Simulation summary

a shorted capacitor of polar (Pca21) ZrO2 (001) between Cu(111) electrodes (8 cation planes thick, fcc Cu strained to fit the film, abrupt single-domain model, polarization counted from cubic fluorite, at the interface that the polarization points toward) was studied in r2SCAN+rVV10 (remark: not checked against measurements; the film reconstructed here), where its areal density of contacts from the film's O to the electrode's Cu equals 5.0 per nm², its shortest length of contacts from the film's O to the electrode's Cu equals 2.13 Å, its mean length of contacts from the film's O to the electrode's Cu equals 2.20 Å, its areal density of contacts from the film's Zr to the electrode's Cu equals 32.5 per nm², its shortest length of contacts from the film's Zr to the electrode's Cu equals 2.73 Å and its mean length of contacts from the film's Zr to the electrode's Cu equals 3.17 Å.